First-principles data

crystal  system  method  remark  result
Cl* on I-precovered, Ni/Si-terminated NiSi(111) (5.2 I/nm²)  1.16 nm² surface supercell  rev-vdW-DF2  the layer rearranges into a higher form than its reference, and a lower one may exist  shortest Cl-Si distance (adsorbate Cl, surface Si) 2.08 Å
atomic Cl adsorbed on Ru/Si-terminated CsCl-type RuSi(110) precovered with 7.2 Cl per nm²  0.97 nm² surface supercell  rev-vdW-DF2  -  shortest Cl-Si distance (adsorbate Cl, surface Si) 2.23 Å; shortest Cl-Ru distance (adsorbate Cl, surface Ru) 2.65 Å